DFT results

At the hybrid DFT (HSE06) level, a Si dangling bond (backed by three Si, a centre of the Pb family) near the interface of structural model 2 of the Si(110)/SiO<sub>2</sub> interface (1.2 Å deep in Si, measured from interface 1) (remark: one site in one model; this method failed its lab check) shows a transition level above valence band of Si (+1/0) of 0.09 eV, a transition level below conduction band of Si (+1/0) of 1.04 eV, a transition level above valence band of amorphous SiO2 (+1/0) of 3.71 eV, a transition level below conduction band of amorphous SiO2 (+1/0) of 3.76 eV, a transition level above valence band of Si (0/-1) of 1.00 eV and a transition level below conduction band of Si (0/-1) of 0.13 eV.